First-principles data

diamond-cubic germanium, iridium on a lattice site (Ir_Ge), at the measured lattice, charge +1, atom: Ge with 1 Ir at 2.38 Å and 3 Ge at 2.48 Å, 2.4 Å from the defect by r2SCAN ΔSCF (remark: such values missed their lab check; one k-point can split like atoms by about 0.3 eV) => initial-state part of the Ge 2p shift (relative to the perfect crystal) 0.13 eV
silicon-I, fluorine-zinc pair (F_i–Zn_Si), q = 0, point group Cs by RPBE at r2SCAN's lattice => bond length F-Si (at the defect, 64-site cell, one k-point) 1.668 Å